DFT results

Crystal & Space group & Case & Functional & Remark & Result \\
\hline
pristine (0001) facet of α-phase Al$_{2}$O$_{3}$ & - & surface Al atom (bonded to 5 O; 1.5 Å below the adsorbate-free surface's top heavy atom) beside intact adsorbed WF6, coverage 0.73 per nm² & r2SCAN on r2SCAN+rVV10 geometries & partly dissociated, with a bond stretched by over 18%; at best metastable, as a reacted form is lower; a bond of the surface opens & net Bader charge of the aluminum atom in the ground state 2.50 e; atoms-in-molecules (AIM) charge on Al with the core vacancy present and its charge counted 2.96 e \\
amorphous Al$_{2}$SiO$_{5}$ with one added Al atom & - & charge +1, mean over cells' lowest sites & DFT-r2SCAN & a learned potential made the glass & QTAIM charge of Al 2.59 e; M$_{tot}$ 0 μB \\
C & Fd$\bar{3}$m, #227 & aluminum on a carbon site at a coherent twin boundary (CTB) on (111), charge -1 & DFT-r2SCAN & - & net atomic charge of Al from Bader analysis, site nearest the fault plane 2.42 e; shortest interatomic distance from Al at the site adjacent to the fault plane (closest site) 1.772 Å; aluminum Bader net charge away from the fault (bulk-like site) 2.42 e; nearest-neighbor distance of Al far from the fault 1.77 Å \\
W$_{2}$N & I4$_{1}$/amd, #141 & N-site Al & DFT-r2SCAN & - & q$_{Bader}$(Al) 1.57 e; μ(Al) 0.0 μB; defect relaxation volume 15.4 Å^3; d$_{min}$(Al-W) 2.30 Å; d$_{min}$(Al-N) 2.80 Å \\
amorphous Al$_{2}$O$_{3}$ MIM capacitor with Pt(111) electrodes & - & Al atom (bonded to 3 O at 1.80 to 1.86 Å and 2 Pt at 2.45 to 2.83 Å; 2.2 Å into the amorphous Al2O3 from the electrode's outer plane) in a stack & DFT-r2SCAN & one small model of the interface & ground-state net Bader charge on the aluminum atom 2.47 e; electron gain Δn at the core-hole site (bands within ~1 eV of E$_{F}$) 0.04 \\
clean NiAl(110) surface & - & surface Al atom (bonded to 6 Ni and 4 Al, and to Br of the adsorbate; 0.1 Å below the adsorbate-free surface's top heavy atom; one of 2 alike) beside reacted Br2 (split into 2 × Br (on Al and Ni)), coverage 1.08 per nm² & r2SCAN on r2SCAN+rVV10 geometries & other products may be lower & net Bader charge of the aluminum atom in the ground state 1.71 e; atoms-in-molecules (AIM) charge on Al with the core vacancy present and its charge counted 0.19 e \\
InP & F$\bar{4}$3m, #216 & aluminum on an indium site at a coherent twin boundary (CTB) on (111), a rotation twin, charge 0 & r2SCAN (VASP) & - & net atomic charge of Al from Bader analysis, site nearest the fault plane 2.1 e; d$_{min}$(Al–P) at the site closest to the fault plane 2.405 Å; distance of the Al atom from its nominal position when occupying the site nearest the fault plane 0.00 Å; aluminum Bader net charge away from the fault (bulk-like site) 2.1 e; smallest aluminum–phosphorus separation well away from the fault 2.404 Å; off-site shift Δr(Al) at a site remote from the fault 0.00 Å \\
amorphous Ni$_{55}$W$_{45}$ with one added Al atom & - & relaxed from the largest voids, mean over sites & DFT-r2SCAN & a learned potential made the glass & Bader charge of Al at the saddle point of the lowest-barrier hop 1.93 e; Bader volume of Al at the transition state of the easiest hop 5.7 Å^3; magnetic moment of Al at the saddle point of the lowest-barrier hop 0.0 μB; minimum Al–neighbour separation at the saddle point of the most facile hop 2.22 Å \\
bare RuAl(110) & - & surface Al atom (bonded to 6 Ru and 4 Al, and to Ta of the adsorbate; level with the adsorbate-free surface's top heavy atom) beside intact adsorbed TaF5, coverage 1.00 per nm² & r2SCAN on r2SCAN+rVV10 geometries & - & net Bader charge of the aluminum atom in the ground state 1.79 e; atoms-in-molecules (AIM) charge on Al with the core vacancy present and its charge counted 0.33 e \\
clean Al(111) surface & - & surface Al atom (bonded to 9 Al, and to Mo of the adsorbate; 0.1 Å below the adsorbate-free surface's top heavy atom; one of 3 alike) beside the adsorbed product of the step MoO2Cl2 → MoOCl2* + O*, coverage 0.91 per nm² & r2SCAN on r2SCAN+rVV10 geometries & the product may have lower forms & net Bader charge of the aluminum atom in the ground state 0.42 e; atoms-in-molecules (AIM) charge on Al with the core vacancy present and its charge counted -1.32 e; spread of the Al 2p3/2 initial-state shifts across like atoms (highest minus lowest) 0.52 eV \\
wurtzite AlN & P63mc & O on N's site next to Si on Al's site, charge 0 & DFT-r2SCAN & - & Bader charge of one Al atom 2.9 Å from the defect center 2.40 e; Bader charge of one Al atom 3.3 Å from the defect center 2.40 e; ⟨q$_{Bader}$⟩ over 2 N atoms at 3.5 Å from the defect centre -2.39 e; Bader charge of one N atom 3.6 Å from the defect center -2.38 e; Bader charge of one N atom 3.7 Å from the defect center -2.38 e; ⟨q$_{Bader}$⟩ over 3 Al atoms at 4.1 Å from the defect centre 2.40 e \\
Mo2C & Pbcn & Al migration by the vacancy mechanism, on Mo's site, paired with a vacancy of Mo, axes a < c < b & DFT-r2SCAN & - & q$_{Bader}$(Al) at the transition state 2.04 e; m_Al at the TS 0.0 μB; relaxation volume at the saddle point -3.2 Å^3; closest Al-C contact in the saddle-point configuration 2.08 Å; closest Al-Mo contact in the saddle-point configuration 2.71 Å \\